Computed values

According to r2SCAN+rVV10, HgCdTe2 in Cm has a Hg 5d orbital occupancy per atom of 10, a normalized first moment of the occupied Hg 5d projected density of states about the VBM of -6.85 eV, a Cd 4d orbital occupancy per atom of 10, a normalized first moment of the occupied Cd 4d projected density of states about the VBM of -8.55 eV, a Te 5s orbital occupancy per atom of 1.9 and a normalized first moment of the occupied Te 5s projected density of states about the VBM of -11.12 eV.

At the r²SCAN level, tetragonal Ti5Zn2Ga in I4/mmm, tetragonal shows a mean Bader atomic volume of titanium of 13.4 Å^3, a mean Bader atomic volume of zinc of 18.7 Å^3 and a mean Bader atomic volume of gallium of 22.5 Å^3.